At the PET-MAD-S 1.6+D3(BJ) (machine-learned potential) level, Al1 As5 Ga3 Tl1 (space group R3m, rhombohedral) shows a bulk modulus K of 62 GPa.

At the GGA-PBEsol level, ordered In₀.₂Ga₀.₈P₀.₄Sb₀.₆ (space group R3m, rhombohedral) ((0001) biaxial strain, ε = +0.75%) shows a lattice parameter a of 4.229 Å, a c-axis length of 51.24 Å, a D_calc of 5.154 g/cm³, a mean distance to the closest neighbouring atom of 2.498 Å, a smallest first-neighbour distance of indium of 2.574 Å and a distance from In to its farthest first-shell neighbor of 2.822 Å.

According to GGA-PBEsol, O6 Pb2 Sn1 Zr1 (space group I4mm, tetragonal) (with the lattice vectors of Pb₂ZrTiO₆) has a mean distance to the closest neighbouring atom of 2.111 Å and a ⟨dNN⟩ (Sn site, 6-fold coordination) of 2.027 Å.

At the PBE+D3(BJ) level, an isolated sheet of ordered Sb₂Se₁.₅Te₁.₅ (under an in-plane biaxial strain of +1.5%) shows a mh* (harmonic average over directions) of 1.091 m₀, a strain energy of 3.541 meV per atom and a mean normal membrane stress (tension positive) of 1.244 N/m.